Computed values

F6 Pb1 Zn1 (No. 148)
functional: GGA-PBEsol
formation energy: -2.05 eV per atom

Ga1 Pd3 Pt12 (No. 123), point defect Vac_Pt^× (site 3 of 5), 32-atom cell, from the pure elements
functional: r2SCAN meta-GGA
formation energy E_f: 1.22 eV

vanadium dioxide(R), point defect P_V, 1 in 8
functional: r2SCAN-L
DOS within ~0.4 eV of E_F: 0.397 states/eV per atom
spin polarisation of the electronic states near the Fermi level: 97.87 %
total magnetization of the cell: 8 μ_B
largest atomic spin magnetic moment: 1.223 μ_B

AlB2-type yttrium diboride
functional: TM
DOS within ~0.4 eV of E_F: 0.333 states/eV per atom

Al1 H1 Si1 Sr1, (11-20) thin film, about 8 Å thick, with Cl for the outermost H
functional: GGA-PBEsol
calculated direct band gap: 0.957 eV

O12 Se3 W1 (No. 148)
functional: GGA-PBEsol
formation energy: -0.78 eV per atom

UB2C (R-3m), P substituting for C, 1 in 6
functional: HSE06 hybrid DFT
remark: doubtful: it includes the strain energy of another functional's geometry
substitution energy E_sub: 1.48 eV

Ge1 S3 Sc5 Se2 (No. 12)
functional: SG4
DOS within ~0.4 eV of E_F: 0.234 states/eV per atom

Al11 Fe1 La1 (No. 2)
functional: rSCAN
DOS within ~0.4 eV of E_F: 0.434 states/eV per atom

Ta3W2C5 (Immm)
functional: MACE-MPA-0 (machine-learned potential)
minimum optical phonon frequency ω_min at the Γ point (imaginary modes negative): 21.02 cm^-1

Ga1 Rh1 Se3, point defect Zn_Ga in a sheet, 1 in 4
functional: EV93
remark: doubtful
E_vac − E_F: 5.16 eV

Pt3 Sc2 Zn3 Zr1 (No. 38)
functional: WC
remark: doubtful: it includes the strain energy of another functional's geometry
mixing enthalpy with respect to P-62m ScPtZn and P-62m ZrPtZn: 2.949 meV/atom

O6 Pd2 Zr1 (No. 162)
functional: AM05
electron effective mass: 0.77 m_e

La1 Mg2 N4 Nb1 (No. 31), point defect Ba_La, 1 in 4
functional: r2SCAN meta-GGA
substitution energy E_sub: 3.32 eV

Hf1 S2 Se2 Ta1 (No. 12), 2D sheet, 1 layer
functional: r2SCAN+D3(BJ)
calculated VBM–CBM gap: 0.00 eV

Pt1 Y2 Zn3 (No. 25), point defect Cd_Zn (next to 2 Pt and 1 Zn), 1 in 24
functional: HSE06 hybrid DFT
remark: doubtful: it includes the strain energy of another functional's geometry
substitution energy E_sub: 0.51 eV

Ga1 In1 Li1 Na1 S4 (No. 82)
functional: HSE06 hybrid DFT
directional harmonic mean hole mass ⟨1/m_h*⟩⁻¹: 0.959 m_e

ZrPtSSe3 (Cm), sheet, 1 layer
functional: HSE06+D3
cleavage energy E_cl: 0.26 J m⁻²

Y2Cu8AlGa3 (P-4m2)
functional: SevenNet-l3i5 (machine-learned potential)
transverse acoustic velocity v_T in polycrystalline form: 2.111 km s⁻¹
Debye temperature Θ_D from the average sound velocity: 286.7 K

Al2 Nb2 Ti1 (No. 127), point defect Mn_Ti, 1 in 6
functional: HISS
DOS within ~0.4 eV of E_F: 0.420 states/eV per atom
spin polarisation of the electronic states near the Fermi level: 8.51 %
largest atomic spin magnetic moment: 4.445 μ_B

Ti1 Zn3 Zr2(101) surface (No. 123), 9.2 Å film
functional: HSE06 hybrid DFT
DOS within ~0.2 eV of E_F: 0.656 states/eV per atom

Ba1 Cu1 Sb1(11-20) surface (No. 194), 9.1 Å film
functional: HSE06 hybrid DFT
E_vac − E_VBM: 3.59 eV

Ag4 Zr1 (No. 12)
functional: SevenNet-l3i5 (machine-learned potential)
average volume per atom: 18.8 Å^3/atom

Al1 Na1 Se2(110) surface (No. 122), 7.0 Å film
functional: GGA-PBEsol
E_vac − E_VBM: 5.40 eV

La3 Ru1 Sn1(010) surface (No. 11), 10.9 Å film
functional: HSE06 hybrid DFT
E_vac − E_F: 2.06 eV

Ni5 Pd7(100) surface (No. 12), 16.3 Å film
functional: SOGGA
remark: doubtful: it includes the strain energy of another functional's geometry
surface energy σ: 2.09 J m⁻²

Cl1 H1 S1 Zr1 (No. 160), 2D sheet, 1 layer
functional: mBEEF
calculated VBM–CBM gap: 2.59 eV

NaInSeTe (Cc), Bi substituting for Te, 1 in 8
functional: GGA-PBEsol
substitution energy E_sub: 1.51 eV

Co2 O6 Sn1 Ti1 (No. 146)
functional: revTPSS
largest atomic spin magnetic moment: 2.600 μ_B

Ca1 F6 Ga1 Li1 (No. 149)
functional: GGA-PBEsol
elastic tensor component C33: 97.78 GPa
elastic tensor component C44: 45.35 GPa
Poisson's ratio (Hill): 0.290
polycrystalline P-wave velocity: 5.632 km s⁻¹
transverse acoustic velocity v_T in polycrystalline form: 3.063 km s⁻¹
Debye temperature Θ_D from the average sound velocity: 443.0 K

Rh4 V1 W1 (No. 10)
functional: PBEsol+DMFT
calculated VBM–CBM gap: 0.00 eV

Al3 Ca4 Ga1 O10 (No. 8)
functional: r2SCAN meta-GGA
mass density: 3.789 g/cc
⟨d_NN⟩: 1.936 angstrom
unit-cell parameter a: 7.522 angstrom
unit cell dimension b: 14.59 angstrom
length of lattice vector c: 5.238 angstrom
lattice parameter β (conventional cell): 134.1 °